DFT results

Sc2LuAlO6 (space group P-6m2) was studied in MACE-MPA-0+D3(BJ) (machine-learned potential), where its bulk modulus K equals 168 GPa.